Calculated properties

| crystal | symmetry | functional | result |
|---|---|---|---|
| Rh5GeB2 | Immm, No. 71 | r2SCAN meta-GGA | plasma frequency 3.42 eV; rms Fermi velocity 3.35 ×10⁵ m/s; resistivity times mean free path 15.0 ×10⁻¹⁶ Ω m²; lowest plasma frequency 2.71 eV; highest plasma frequency 4.13 eV; resistivity times mean free path along best axis 11.2 ×10⁻¹⁶ Ω m² |
| Y2IrAl | P21/m, No. 11 | r2SCAN meta-GGA | plasma frequency 3.10 eV; rms Fermi velocity 3.56 ×10⁵ m/s; resistivity times mean free path 19.6 ×10⁻¹⁶ Ω m²; lowest plasma frequency 2.47 eV; highest plasma frequency 4.01 eV; resistivity times mean free path along best axis 12.5 ×10⁻¹⁶ Ω m² |
| La8SnAs5 | I-4, No. 82 | r2SCAN+rVV10 | plasma frequency 1.75 eV; rms Fermi velocity 2.04 ×10⁵ m/s; resistivity times mean free path 34.7 ×10⁻¹⁶ Ω m²; lowest plasma frequency 1.59 eV; highest plasma frequency 1.83 eV; resistivity times mean free path along best axis 31.6 ×10⁻¹⁶ Ω m² |
| YNiSi2 | R-3m | r2SCAN meta-GGA | plasma frequency 4.67 eV; rms Fermi velocity 6.71 ×10⁵ m/s; resistivity times mean free path 15.6 ×10⁻¹⁶ Ω m²; lowest plasma frequency 4.33 eV; highest plasma frequency 4.83 eV; resistivity times mean free path along best axis 14.9 ×10⁻¹⁶ Ω m² |
| Zr2NbPt | Ama2, No. 40 | r2SCAN meta-GGA | plasma frequency 3.98 eV; rms Fermi velocity 3.98 ×10⁵ m/s; resistivity times mean free path 13.1 ×10⁻¹⁶ Ω m²; lowest plasma frequency 3.76 eV; highest plasma frequency 4.29 eV; resistivity times mean free path along best axis 11.7 ×10⁻¹⁶ Ω m² |
| Ba2RuIrSi2 | P-4m2, No. 115 | r2SCAN+rVV10 | plasma frequency 2.45 eV; rms Fermi velocity 3.79 ×10⁵ m/s; resistivity times mean free path 32.4 ×10⁻¹⁶ Ω m²; lowest plasma frequency 2.36 eV; highest plasma frequency 2.49 eV; resistivity times mean free path along best axis 31.5 ×10⁻¹⁶ Ω m² |
| Ti2Rh6H | Fm-3m, No. 225 | r2SCAN meta-GGA | plasma frequency 5.66 eV; rms Fermi velocity 5.55 ×10⁵ m/s; resistivity times mean free path 8.98 ×10⁻¹⁶ Ω m² |
| BaMgZn2 | Pnma | r2SCAN meta-GGA | plasma frequency 2.89 eV; rms Fermi velocity 4.22 ×10⁵ m/s; resistivity times mean free path 26.4 ×10⁻¹⁶ Ω m²; lowest plasma frequency 2.52 eV; highest plasma frequency 3.31 eV; resistivity times mean free path along best axis 20.4 ×10⁻¹⁶ Ω m² |
| CaCuZn4 | Pmma, No. 51 | r2SCAN meta-GGA | plasma frequency 5.59 eV; rms Fermi velocity 7.43 ×10⁵ m/s; resistivity times mean free path 12.7 ×10⁻¹⁶ Ω m²; lowest plasma frequency 3.88 eV; highest plasma frequency 6.62 eV; resistivity times mean free path along best axis 8.93 ×10⁻¹⁶ Ω m² |
| La3Ga2Sn2 | Immm, No. 71 | r2SCAN meta-GGA | plasma frequency 2.08 eV; rms Fermi velocity 3.06 ×10⁵ m/s; resistivity times mean free path 39.5 ×10⁻¹⁶ Ω m²; lowest plasma frequency 1.05 eV; highest plasma frequency 3.14 eV; resistivity times mean free path along best axis 18.7 ×10⁻¹⁶ Ω m² |
| La5Ni6 | Cmmm, No. 65 | r2SCAN meta-GGA | plasma frequency 3.18 eV; rms Fermi velocity 3.08 ×10⁵ m/s; resistivity times mean free path 16.4 ×10⁻¹⁶ Ω m²; lowest plasma frequency 2.10 eV; highest plasma frequency 3.64 eV; resistivity times mean free path along best axis 13.3 ×10⁻¹⁶ Ω m² |
| Ti2WPd | P4/mmm | r2SCAN meta-GGA | plasma frequency 4.61 eV; rms Fermi velocity 4.51 ×10⁵ m/s; resistivity times mean free path 11.1 ×10⁻¹⁶ Ω m²; lowest plasma frequency 3.38 eV; highest plasma frequency 5.12 eV; resistivity times mean free path along best axis 9.01 ×10⁻¹⁶ Ω m² |
| La2NiIrZn4 | Amm2 | r2SCAN meta-GGA | plasma frequency 3.86 eV; rms Fermi velocity 4.90 ×10⁵ m/s; resistivity times mean free path 17.2 ×10⁻¹⁶ Ω m²; lowest plasma frequency 2.90 eV; highest plasma frequency 4.74 eV; resistivity times mean free path along best axis 11.4 ×10⁻¹⁶ Ω m² |
| Ba2Ni4Ga3Si | P-4m2, No. 115 | r2SCAN meta-GGA | plasma frequency 4.05 eV; rms Fermi velocity 4.51 ×10⁵ m/s; resistivity times mean free path 14.2 ×10⁻¹⁶ Ω m²; lowest plasma frequency 2.38 eV; highest plasma frequency 4.66 eV; resistivity times mean free path along best axis 10.8 ×10⁻¹⁶ Ω m² |
| SrAu2Si | Cmcm | r2SCAN meta-GGA | plasma frequency 3.70 eV; rms Fermi velocity 6.00 ×10⁵ m/s; resistivity times mean free path 22.6 ×10⁻¹⁶ Ω m²; lowest plasma frequency 2.90 eV; highest plasma frequency 4.17 eV; resistivity times mean free path along best axis 18.8 ×10⁻¹⁶ Ω m² |
| ReIr | P-6m2, No. 187 | r2SCAN meta-GGA | plasma frequency 7.67 eV; rms Fermi velocity 7.13 ×10⁵ m/s; resistivity times mean free path 6.07 ×10⁻¹⁶ Ω m²; lowest plasma frequency 7.42 eV; highest plasma frequency 8.14 eV; resistivity times mean free path along best axis 5.17 ×10⁻¹⁶ Ω m² |